First-principles data

formula, symmetry, system, functional, remark, result
Ga4AlNP4, No. 160, "(0001) biaxial strain, ε = -3%", r2SCAN, -, calculated minimum vertical band gap 0.408 eV
MnCoNi2, Pmmm, "+1.5% biaxial strain in the (001) plane, other dimensions held", MEAM (force field), -, ΔE vs. the undeformed cell 6.472 meV per atom; average in-plane stress (tensile positive) 5.886 GPa
BiSH, No. 156, keeping the BiSF lattice, HSEsol, -, calculated band-gap energy 0.97 eV
C4H10Br2CuN10, No. 2, -, r2SCAN+D3(BJ), doubtful, average electron effective mass 6.28 m_0
FeNi, No. 221, -, MS-B86bl, doubtful: it includes the strain energy of another functional's geometry, formation energy per atom 0.04 eV/atom
HgAsP, C2, -, PBEsol, -, average volume per atom 21.3 Å^3/atom
Co4NbTi3, No. 166, -, PET-OMat-S (machine-learned potential), -, formation energy per atom -0.30 eV/atom
Ti4RuCo4Ni, P4/mmm, -, r2SCAN, -, calculated band-gap energy 0.00 eV
MgCaGe2P4, No. 82, -, HSE06, -, calculated band-gap energy 1.76 eV
Pt2TiSe5Te, No. 156, -, r2SCAN+rVV10, -, density of states within about 0.2 eV of the Fermi energy 0.163 states/eV per atom; isotropic shear modulus μ (Hill approximation) 24.25 GPa; Young's modulus (Voigt–Reuss–Hill average) 60.07 GPa; elastic tensor component C11 140.2 GPa; elastic tensor component C12 43.08 GPa; elastic tensor component C13 22.71 GPa
Zn2NiSc3, No. 164, 9 GPa, r2SCAN, -, volumetric strain -7.914 %
calcite-type manganese(II) carbonate, -, -1% axial strain in the [0001] direction, MACE-MPA-0 (machine-learned potential), -, ΔE vs. the undeformed cell 0.353 meV per atom; applied uniaxial stress (σ > 0 for tension) -1.029 GPa
AlNiIrMn, No. 47, -, r2SCAN, doubtful: it relaxed to a cell whose proportions differ from the given one's by over 8%, density of states within about 0.2 eV of the Fermi energy 0.311 states/eV per atom; average electron speed at the Fermi level 5.063 10⁵ m/s; spin polarization P close to the Fermi level 22.06 %; largest single-site spin moment (m_max) 3.777 μB
AlInSc2N4, No. 99, -, PET-OMat-S (machine-learned potential), -, average volume per atom 11.3 Å^3/atom
Ga2In2N2AsSb, No. 5, -, r2SCAN, -, crystal density 6.257 g cm⁻³; mean NN distance 2.196 angstrom; length of lattice vector a 7.668 angstrom; unit-cell edge length b 10.66 angstrom; c-axis lattice parameter 5.314 angstrom; β (conventional cell) 133.5 degrees
Si2C3, Imma, +0.8% biaxial strain in the (010) plane, MS1, "doubtful: the k-mesh, or the interpolation on it, may be too coarse", density of states within about 0.2 eV of the Fermi energy 0.197 states/eV per atom
Zr2CoNiPb2, P-4m2, -, HSE06, -, formation energy per atom -0.38 eV/atom
Ta2BaSb2O11, No. 8, keeping the SrTa2Sb2O11 lattice, r2SCAN, -, mean NN distance 1.921 angstrom; average Ba-site bond length (6 nearest neighbors) 2.650 angstrom
Hf2CN, No. 12, -, PBEsol, -, average volume per atom 11.8 Å^3/atom
AlPt2, No. 62, "(010) biaxial strain, ε = -1.2%", r2SCAN, -, density of states within about 0.4 eV of the Fermi energy 0.349 states/eV per atom; ΔE vs. the undeformed cell 3.857 meV per atom; average in-plane stress (tensile positive) -3.676 GPa
MoV2Ge6, No. 21, -, PET-OMAD-S (machine-learned potential), -, formation energy per atom -0.26 eV/atom
SrCaBeP2, Cmc21, -, r2SCAN, -, average electron effective mass 0.40 m_0
Ru2FeAl, Fm-3m, -, r2SCAN, not the ground state, incompressibility 233 GPa
H6FeO3F3, No. 160, -, PBEsol+DMFT, not the ground state, highest long-lived on-site d-electron moment in the paramagnetic (PM) phase 4.774 μB; maximum instantaneous local moment of a d shell 4.795 μB